DFT results

MgP2 (Pna21), neutral P-site vacancy (site 2 of 2), Mg-rich case, periodic cell with 48 atoms by DFT (PBEsol) => defect formation enthalpy ΔHf 1.72 eV
BaBF5 (Pmn21) by DFT (r2SCAN) => calculated largest spacing between adjacent energy levels near the Fermi level 8.699 eV, calculated E_LUMO − E_HOMO 8.699 eV